We ran DFT-PBEsol on Zr lattice sites left vacant at random in Al3Zr [I4/mmm] (D023 structure, 2.9 per 100 lattice sites, or 12% of the Zr sites) and found that its typical nearest-neighbor distance d(Zr–Zr) is 3.96 Å, its typical shortest Zr–Al distance for each Zr atom is 2.81 Å and its typical nearest-neighbor distance d(Al–Al) is 2.81 Å.